Simulation summary

When Rb$_{3}$TaH$_{8}$ (space group C2/c) is calculated with DFT-r2SCAN, the electron m* (∥ b) is 0.94 m_0, the m$_{e}$* (8° from [101]) is 0.95 m_0 and the m$_{e}$* (6° from [10−1]) is 1.3 m_0.
When YCo$_{2}$SiC (space group Cmcm) is calculated with DFT-r2SCAN, the d$_{NN}$(Co–C) is 1.74 angstrom, the d$_{NN}$(Co–Si) is 2.34 angstrom and the d$_{NN}$(Y–C) is 2.55 angstrom.
We ran r²SCAN+U+rVV10 on Ni(UO2)2(AsO4)2·12H2O (space group P-1) and found that its elastic constant C$_{24}$ is -0.5 GPa, its elastic constant C$_{25}$ is 0.9 GPa, its elastic constant C$_{26}$ is -2.2 GPa, its elastic constant C$_{34}$ is 1.8 GPa, its elastic constant C$_{35}$ is -4.3 GPa and its elastic constant C$_{36}$ is -1.0 GPa.
When Sr2EuSbO6 (space group R-3) is calculated with DFT-r2SCAN, the modulus of the Eu atomic spin moment with SO coupling is 5.89 μB and the total spin mag. moment incl. SO coupling is 5.98 μB per formula unit.